DFT results

| formula | space group | theory | formation energy from the elements [eV per atom] | measured |
|---|---|---|---|---|
| OsBrF5 | P4/n | r²SCAN | -1.6 | - |
| RuSi2BP5 | P1 | PBE | -0.4 | - |
| RbMo2Br7 | C2 | r²SCAN+rVV10 | -1.0 | - |
| lithium ruthenium oxide (LiRu2O4) | Fd-3m | r²SCAN | -1.3 | - |
| SrZnB2O5 | Pc | PBE | -2.4 | - |
| radium barium platinum telluride (Ra2BaPtTe2) | P-3m1 | r²SCAN | -1.6 | - |
| TiNiGa | P-62m | PBE | -0.6 | - |
| 2H-WTe2 | - | PBE | -0.1 | WTe2 (Pmn21): formation enthalpy = -38 kJ/mol (single crystal, 298.15 K, fluorine combustion calorimetry) |